With optB88-vdW, we obtain for L12 NbRu3 (Pm-3m) (under an applied pressure of 7.5 GPa) a D(E) averaged from about 0.2 eV below to about 0.2 eV above EF of 1.106 states/eV per atom, a mean carrier speed at the Fermi energy of 4.966 10⁵ m/s, a Voigt–Reuss–Hill shear modulus of 139.0 GPa, an E_Hill of 361.7 GPa, a stiffness matrix element C11 of 422.8 GPa and a stiffness matrix element C12 of 242.3 GPa.